{"compound": "tetragonal intermetallic W4Mo3", "space_group": "I4/mmm, No. 139", "method": "r²SCAN", "density of states within about 0.4 eV of the Fermi level [states/eV per atom]": 0.495}